First-principles data

| Formula | Space group | System | Theory | Energy of formation [eV] |
|---|---|---|---|---|
| PtPd<sub>2</sub>Te<sub>3</sub>Se<sub>3</sub> | P3m1, no. 156 | V<sub>Pd</sub><sup>0</sup> defect (site 1 of 2), 36-atom host supercell, chemical potentials taken from the elemental phases | MACE-MPA-0 (machine-learned potential) | 1.8 |
| Hf<sub>2</sub>TiGeO<sub>8</sub> | Pmmm, no. 47 | V<sub>O</sub><sup>0</sup> defect (next to 1 Hf and 2 Ti), 36-atom host supercell, chemical potentials taken from the elemental phases | DFT (PBEsol) | 5.1 |